Simulation summary

Within DFT-LDA, perovskite BaTiO3 with 1 Al for Ti and 1 interstitial H in 8 formula units (lowest arrangement found, stress-free, space group P1, pseudocubic axes a ≤ b ≤ c, single domain at 0 K and fixed strain) (remark: the same calculation in r2SCAN+rVV10 missed its lab check; the cell is polar, so this may be a frozen ferroelectric's response) is found to have a mean zero-frequency dielectric permittivity ε(0) of 99.1, an a-axis static dielectric constant of 161, a static dielectric constant along b of 83.1 and a c-axis static κ of 53.3.